First-principles data

Crystal & Symmetry & System & Theory & Remark & Result \\
\hline
GaInTe$_{2}$ & - & nanosheet & PBE+D3(BJ) & doubtful & electron affinity (EA) 3.94 eV \\
Nb$_{2}$O$_{6}$PbSr & No. 123 & -1.2% biaxial strain in the (001) plane & PET-OMAD-S (machine-learned potential) & - & V/N 12.9 Å³/atom \\
Sn2S3Te & P3m1 & - & PBE+D3(BJ) & - & electronic DOS in a window of about ±0.2 eV centered on the Fermi energy 0.247 states/eV per atom \\
Ba$_{4}$O$_{10}$Ti$_{3}$ & No. 64 & - & PET-OMat-S (machine-learned potential) & - & V/N 14.4 Å³/atom \\
CdZnBr4 & - & sheet & DFT-PBE & - & theoretical VBM–CBM gap 3.29 eV \\
C$_{2}$GaNb & No. 156 & - & revPBE & - & E$_{f}$ 0.35 eV per atom \\
CHfNTi & No. 160 & - & DFT-PBE & - & V/N 11.1 Å³/atom \\
AsMg$_{3}$N & No. 62 & - & PET-OMat-S (machine-learned potential) & without LO-TO splitting & ω$_{max}$(Γ) 545 cm^-1 \\